With r2SCAN meta-GGA, we obtain for Nb2O3F3 (R-3m) an E$_f$ of -3.1 eV/atom.